Calculated properties

Q: What does GGA-PBEsol give for Nb₄InGaC₂ (P-6m2, hexagonal)?
A: The cell volume per atom is 14.8 A^3/atom.

Task: estimate the PBEsol+D3 result for HZn₂PSe₅ (P-1, triclinic) (remark: doubtful: it includes the strain energy of another functional's geometry).
Answer: enthalpy of formation -0.20 eV atom⁻¹